DFT results

Crystal  System  Functional  Remark  ¹⁷O NMR quadrupolar coupling parameter C_Q [MHz]
amorphous InGaZnO4 of low density (5.53 g/cm³)  O atom (bonded to 4 In; 3.52 Å from the defect) at interstitial H (charge -1; as a hydroxyl; nearest metals Ga at 2.4 Å, In at 2.6 Å, In at 2.7 Å, Ga at 2.7 Å and Ga at 2.9 Å)  HSE06 on r²SCAN geometries  such values missed their lab check; a learned potential made the glass; metals trap two of the electrons, and in HSE06 such forms are almost never as stable as charge +1  -2.42